Computed values

| Compound | Case | Theory | Ru–C separation for the bond that undergoes scission in the reaction [Å] | Mayer bond order of the Ru–C bond broken in the reaction | H–Cl separation for the bond that undergoes scission in the reaction [Å] | Mayer bond order of the H–Cl bond broken in the reaction | r(Ru–Cl) for the bond made in the reaction [Å] | Mayer bond order for the ruthenium–chlorine bond established in the course of the reaction |
|---|---|---|---|---|---|---|---|---|
| transition state of the gas-phase protolysis Ru(CH2CHCH2)2(cod) + HCl → Ru(CH2CHCH2)(cod)Cl + CH3CHCH2 | singlet path, step 1 of 2; cod: 1,5-cyclooctadiene | ωB97X-D3(BJ) | 2.15 | 1.60 | 1.77 | 0.42 | 3.70 | 0.08 |